crystalline Tc3Ir on amorphous Al2O3 with 2 O/nm² between them by r²SCAN (remark: a learned potential made the glass; this method failed its lab check) => effective workfunction Φ_eff 4.965 eV
Sc3Nb on amorphous ZrO2 by r²SCAN (remark: a learned potential made the glass; this method failed a lab check: effective work function on HfO₂) => effective workfunction Φ_eff 3.609 eV
interface between crystalline NbTi and a-HfO2 by r²SCAN (remark: a learned potential made the glass; this method failed its lab check) => effective workfunction Φ_eff 3.694 eV
interface between crystalline HfMoN2 and a-HfO2, with 4.5 interfacial O atoms per nm² by r²SCAN (remark: a learned potential made the glass; this method failed its lab check) => effective workfunction Φ_eff 4.564 eV
interface between crystalline Cd and a-Al2O3 by r²SCAN (remark: a learned potential made the glass; this method failed its lab check) => effective workfunction Φ_eff 4.047 eV
interface between crystalline Tc3Ag and a-Al2O3, with 4.5 interfacial O atoms per nm² by r²SCAN (remark: a learned potential made the glass; this method failed its lab check) => effective workfunction Φ_eff 5.011 eV
interface between AuCd and a-HfO2 by r²SCAN (remark: a learned potential made the glass; this method failed a lab check: effective work function on HfO₂) => effective workfunction Φ_eff 4.089 eV
interface between Zr and a-ZrO2 by r²SCAN (remark: a learned potential made the glass; this method failed a lab check: effective work function on HfO₂) => effective workfunction Φ_eff 3.657 eV
interface between Zn3Mo and a-HfO2 by r²SCAN (remark: a learned potential made the glass; this method failed a lab check: effective work function on HfO₂) => effective workfunction Φ_eff 3.789 eV
interface between crystalline HfNb and a-ZrO2, with 7 interfacial O atoms per nm² by r²SCAN (remark: a learned potential made the glass; this method failed its lab check) => effective workfunction Φ_eff 3.463 eV
Rh on amorphous Al2O3 by r²SCAN (remark: a learned potential made the glass; this method failed a lab check: effective work function on HfO₂) => effective workfunction Φ_eff 4.894 eV
largely disordered PtTi on amorphous HfO2 with 2 O/nm² between them by r²SCAN (remark: a learned potential made the glass; this method failed its lab check) => effective workfunction Φ_eff 4.065 eV
crystalline HfWN2 on amorphous HfO2 with 7 O/nm² between them by r²SCAN (remark: a learned potential made the glass; this method failed its lab check) => effective workfunction Φ_eff 4.591 eV
interface between largely disordered Ca3Ni and a-HfO2, with 4.5 interfacial O atoms per nm² by r²SCAN (remark: a learned potential made the glass; this method failed its lab check) => effective workfunction Φ_eff 3.284 eV
interface between TcZr and a-ZrO2 by r²SCAN (remark: a learned potential made the glass; this method failed a lab check: effective work function on HfO₂) => effective workfunction Φ_eff 3.859 eV
interface between crystalline Mo3Mg and a-HfO2 by r²SCAN (remark: a learned potential made the glass; this method failed its lab check) => effective workfunction Φ_eff 3.841 eV
interface between largely disordered Cu3Hf and a-ZrO2, with 4.5 interfacial O atoms per nm² by r²SCAN (remark: a learned potential made the glass; this method failed its lab check) => effective workfunction Φ_eff 3.871 eV
interface between Mo3Mn and a-Al2O3 by r²SCAN (remark: a learned potential made the glass; this method failed a lab check: effective work function on HfO₂) => effective workfunction Φ_eff 3.867 eV
interface between crystalline HfC and a-Al2O3, with 2 interfacial O atoms per nm² by r²SCAN (remark: a learned potential made the glass; this method failed its lab check) => effective workfunction Φ_eff 5.694 eV
Ru3Nb on amorphous Al2O3 by r²SCAN (remark: a learned potential made the glass; this method failed a lab check: effective work function on HfO₂) => effective workfunction Φ_eff 4.350 eV
interface between crystalline Nb3TiN4 and a-Al2O3 by r²SCAN (remark: a learned potential made the glass; this method failed its lab check) => effective workfunction Φ_eff 3.518 eV
crystalline Re on amorphous HfO2 with 2 O/nm² between them by r²SCAN (remark: a learned potential made the glass; this method failed its lab check) => effective workfunction Φ_eff 4.406 eV
interface between AlCr and a-Al2O3 by r²SCAN (remark: a learned potential made the glass; this method failed a lab check: effective work function on HfO₂) => effective workfunction Φ_eff 3.673 eV
interface between largely disordered NiTi and a-ZrO2 by r²SCAN (remark: a learned potential made the glass; this method failed its lab check) => effective workfunction Φ_eff 3.719 eV
interface between crystalline Ti3Pt and a-ZrO2, with 4.5 interfacial O atoms per nm² by r²SCAN (remark: a learned potential made the glass; this method failed its lab check) => effective workfunction Φ_eff 3.579 eV
interface between Ta3Ir and a-SiO2 by r²SCAN (remark: a learned potential made the glass) => effective workfunction Φ_eff 4.037 eV, Φ_m of the separated electrode 4.135 eV
crystalline NbRu on amorphous Al2O3 with 2 O/nm² between them by r²SCAN (remark: a learned potential made the glass; this method failed its lab check) => effective workfunction Φ_eff 4.462 eV
interface between Ir3Sc and a-HfO2 by r²SCAN (remark: a learned potential made the glass; this method failed a lab check: effective work function on HfO₂) => effective workfunction Φ_eff 4.144 eV
interface between Sr3Be and a-SiO2 by r²SCAN (remark: a learned potential made the glass) => effective workfunction Φ_eff 2.894 eV, Φ_m of the separated electrode 2.542 eV
NbSc on amorphous SiO2 by r²SCAN (remark: a learned potential made the glass) => effective workfunction Φ_eff 3.393 eV, Φ_m of the separated electrode 3.032 eV, W_sep (unrelaxed) 3.693 J m-2
largely disordered HfNi on amorphous ZrO2 with 7 O/nm² between them by r²SCAN (remark: a learned potential made the glass; this method failed its lab check) => effective workfunction Φ_eff 3.672 eV
Pb3Ni on amorphous Al2O3 by r²SCAN (remark: a learned potential made the glass; this method failed a lab check: effective work function on HfO₂) => effective workfunction Φ_eff 4.110 eV